crystal	space group	functional	remark	enthalpy of formation [eV atom⁻¹]
CaMgSb2	I4/mmm	r²SCAN	-	-0.77
MgBi4O8	P-1	TM	doubtful: it includes the strain energy of another functional's geometry	-1.41
TiMoS3Se	R3m	r2SCAN+D3(BJ)	-	-1.16
La5N4As	Immm	SevenNet-0 (machine-learned potential)	-	-1.32
Ag4IrNiAl6	P4mm	GGA-PBEsol	-	-0.30
NbW2Se6	Cm	BEEF-vdW	doubtful: it includes the strain energy of another functional's geometry	-0.59
YUBi2	P4/mmm	r²SCAN	-	-0.77
Y2AsP	P4/mmm	SevenNet-0 (machine-learned potential)	-	-1.57
Si2HCl5	P2_1/c	r2SCAN+D3(BJ)	-	-1.14
Si2C3	Imma	r2SCAN+D3(BJ)-ATM	-	0.47
ScPd2Ga4	R-3m	optPBE-vdW	-	-0.58
Pd7AuAl8	Cm	HSE	doubtful: it includes the strain energy of another functional's geometry	-0.83
In3PAs2	Immm	RPA@r2SCAN	-	-0.08
ScAl3S4F4	P3m1	DFT-LDA	doubtful: it relaxed to a cell whose proportions differ from the given one's by over 8%	-2.29
BaCu2P2	I4/mmm	r²SCAN	-	-0.64
LiRuS3	R-3	r²SCAN	-	-0.55